Task: estimate the r²SCAN result for Co6Ge2B in Amm2.
Answer: E_surf for the lowest-energy termination of the most easily formed face 1.16 J m-2 and work function ϕ of the energetically favoured termination of the easiest-to-form crystal face 4.87 eV